DFT results

Crystal; Space group; System; Method; Remark; Result
monoclinic InSn2Ti2Tl; Pm; -; AM05; -; density of states within about 0.4 eV of the Fermi energy 0.622 states/eV per atom
orthorhombic CoCr3; Cmcm; -; MEAM (force field); -; K_0 160 GPa
CoNi2Cu5; Pm; neutral Ni vacancy (next to 1 Co, 7 Cu and 4 Ni), 32-atom cell, from the pure elements; DFT-HSE06; doubtful: it includes the strain energy of another functional's geometry; defect formation enthalpy ΔH_f 1.23 eV
tetragonal Cu2MnNi; I-4m2; -; OFR2; -; magnetic moment 1.04 μB per atom
tetragonal CoRhSi2Sr2; P-4m2; -; MACE-MPA-0 (machine-learned potential); -; "elastic tensor component C44 22.10 GPa; Poisson's ratio from the Hill-averaged bulk and shear moduli 0.247"
hexagonal AlAsC2Mn4; P-6m2; -; MACE-MPA-0 (machine-learned potential); -; "elastic tensor component C44 47.87 GPa; Poisson's ratio from the Hill-averaged bulk and shear moduli 0.216; polycrystalline longitudinal sound velocity 5.062 km s⁻¹; aggregate shear-wave velocity V_S 3.046 km s⁻¹; Debye temperature from elastic wave velocities 453.0 K"
trigonal Ga2Mn2Sn; P-3m1; (0001) surface, 5.0 Å film; vdW-DF-C09; -; magnetic moment 1.40 μB per atom
hexagonal AgAl3CuSc; P6_3/mmc; -; DFT-PBEsol; doubtful: the cell and its end members may not have kept one structure; ScCu2Al3–ScAg2Al3 mixing energy (P6/mmm endmembers as reference) 20.67 meV/atom
tetragonal GaLa2Pd; P4/mmm; -; DFT-PBEsol; -; lowest zone-centre optic mode frequency (negative when imaginary) 62.46 1/cm
tetragonal Ga2Rh2Sr; P4/nmm; (100) surface, 6.5 Å film; optB88-vdW; -; WF 3.93 eV
tetragonal MgRbSb; P4/nmm; (100) surface, 7.3 Å film; r2SCAN+D3(BJ); -; electron affinity (EA) 2.58 eV
trigonal MnNi3Zn2; P-3m1; (10-10) surface, 10.4 Å film; DFT-PBEsol; -; "average nearest-neighbour interatomic distance 2.397 angstrom; z_max − z_min of the slab's atomic positions 9.230 angstrom; shortest nearest-neighbor distance 2.259 angstrom"
MoPd2Ge3; Pmc21; neutral Pd-on-Ge antisite (next to 2 Ge, 1 Mo and 5 Pd), 24-atom cell; r2SCAN+SOC; -; density of states within about 0.4 eV of the Fermi energy 0.378 states/eV per atom
trigonal KLi2LuSb2; P-3m1; (11-20) surface, 6.9 Å film; DFT-PBEsol; -; IP 3.63 eV
tetragonal Nb5Te4; I4/m; -; HSEsol; -; calculated electronic band gap 0.00 eV
rhombohedral AlBr6GaPb; R3; -; DFT (LDA); -; K_0 21 GPa
CdZnSeTe; P1; neutral Zn vacancy (site 2 of 4), 32-atom cell, from the pure elements; DFT-PBEsol; -; defect formation enthalpy ΔH_f 2.61 eV
orthorhombic Br4Cl4Cu2InTl3; Amm2; -; DFT-r2SCAN; doubtful: it includes the strain energy of another functional's geometry; Tl2CuCl2Br2–In2CuCl2Br2 mixing energy (I4/mmm endmembers as reference) -3.075 meV/atom
L10 CoPt; -; Na replacing Co, 1 in 16; DFT-PBEsol; -; substitutional energy 1.17 eV
tetragonal AuCuO2; I4_122; Cd replacing Au, 1 in 8; r2SCAN+SOC; -; density of states within about 0.4 eV of the Fermi energy 0.448 states/eV per atom
tetragonal Ba3Mg2; P4/mmm; (101) surface, 12.6 Å film; DFT-r2SCAN; -; specific surface energy 0.48 J m⁻²
rhombohedral Al2Ga3PSb4; R3m; (11-20) surface, 8.5 Å film; DFT-HSE06; doubtful: it includes the strain energy of another functional's geometry; specific surface energy 0.52 J m⁻²
orthorhombic AlGa3Sb4; C222_1; Ge replacing Sb (next to 4 Ga), 1 in 16; r2SCAN+SOC; doubtful: it includes the strain energy of another functional's geometry; substitutional energy 0.56 eV
tetragonal AgAu4Mn; P4/mmm; (110) surface, 9.5 Å film; DFT-HSE06; not the ground state; WF 4.69 eV
rhombohedral CoSi4Ti; R-3m; Ni replacing Si (6-fold site), 1 in 16; DFT-HSE06; -; density of states within about 0.4 eV of the Fermi energy 0.325 states/eV per atom
W2Mo3S9Se; Cm; sheet, 1 layer; DFT (LDA); doubtful; IP 5.95 eV
cubic CoGaMnNb; F-43m; -; HISS; doubtful; calculated electronic band gap 1.54 eV
hexagonal CoMn3; P6_3/mmc; (0001) surface, 3.9 Å film; DFT-HSE06; doubtful: it includes the strain energy of another functional's geometry; specific surface energy 3.05 J m⁻²
orthorhombic Al4CaO8Sr; Imm2; neutral missing O atom (site 3 of 3), 42-atom cell, from the pure elements; r2SCAN+D3(BJ); -; defect formation enthalpy ΔH_f 6.67 eV
orthorhombic Ge3Pt2W; Pmc2_1; neutral Pt on the Ge site (next to 2 Pt and 4 W), 24-atom cell, from the pure elements; DFT-PBEsol; -; defect formation enthalpy ΔH_f 1.51 eV
trigonal BaLaPd2Sb2; P-3m1; -; DFT-PBEsol; -; calculated electronic band gap 0.00 eV
Fr2NaAsBr6; Fm-3m; (110) surface, 7.8 Å film; GAM; doubtful: it includes the strain energy of another functional's geometry; specific surface energy 0.10 J m⁻²